Computed values

With r²SCAN+rVV10, we obtain for a (011)-oriented surface of monoclinic CrMnSi₂ [P2₁, monoclinic] a surface energy of 2.31 J/m².

With r²SCAN, we obtain for orthorhombic Ni₅Zn₄Si₂ [Immm, orthorhombic] a shear modulus of 55 GPa and a Young's modulus of 147 GPa.

With r²SCAN, we obtain for orthorhombic MnTiO₄ [P2₁2₁2, orthorhombic] a magnetic moment of 0.00 μB per atom.

Calculations on NaSrSc2Zn6 [R3m] with r²SCAN+rVV10 yield a mean surface energy of the equilibrium shape of 0.55 J/m², a share of the equilibrium shape on its main form of face of 68 %, a flatness of the equilibrium shape of 4.18, an elongation of the equilibrium shape of 1, a sphericity of the equilibrium shape of 0.67 and a formation energy of a 5 nm particle of -0.133 eV per atom.

With r²SCAN, we obtain for monoclinic ordered MgSiAs₀.₅P₁.₅ [C2, monoclinic] a formation energy of -0.50 eV per atom.

Calculations on hexagonal Pd₂PtBi₂Sb [P6₃/mmc, hexagonal] with r²SCAN+rVV10 yield a density of 12.03 g/cm³, an energy above competing phases of 42 meV/atom, a cohesive energy of 4.15 eV/atom and a states at Fermi level of 0.40 per eV per atom.

With r²SCAN+rVV10, we obtain for orthorhombic RbCuSiTe₂Se [C222₁, orthorhombic] a density of 4.70 g/cm³, an energy above competing phases of 73 meV/atom and a cohesive energy of 3.42 eV/atom.

With r²SCAN, we obtain for the (010) surface of Sc7Pd39BeSn8Si [Imm2] a work function of 4.68 eV.

With r²SCAN, we obtain for orthorhombic CaHf₇S₁₂ [Cmcm, orthorhombic] a magnetic moment of 0.00 μB per atom.

With derived from a search for surface states (r²SCAN), we obtain for rhombohedral Mg₆CdO₇ [R-3m, rhombohedral] a share of the crystal's semilocal gap that the face keeps of 87 %.

With r²SCAN, we obtain for orthorhombic Li₂PdGeO₄ [Pnnm, orthorhombic] a volume of 9.5 Å³ per atom.

Calculations on LiHf3NiPd2AlSn2 [Imm2] with r²SCAN yield a density of 9.84 g/cm³, an energy above competing phases of 17 meV/atom and a cohesive energy of 5.04 eV/atom.

With r²SCAN+rVV10, we obtain for a neutral O vacancy in CaFe4(AsO4)2(SO4)4 [P1] a change of the net moment by a vacancy of 0.00 μB.

With r²SCAN+rVV10, we obtain for hexagonal Cs₁₅O₄Te₃ [P6₃/mmc, hexagonal] (remark: the magnetic order is undecided) a magnetic moment of 0.04 μB per atom.

With r²SCAN+rVV10, we obtain for RaCu2TiS4 [P2221] a shear modulus of 23 GPa and a Young's modulus of 59 GPa.

Calculations on the (10-17) surface of MgHfAs2 [R-3m] with GGA-PBEsol yield a surface energy of 0.79 J/m².